Calculated properties

| formula | symmetry | theory | bulk elastic modulus [GPa] |
|---|---|---|---|
| C6H4N6Se2 | P-1 | r2SCAN+D4 | 16 |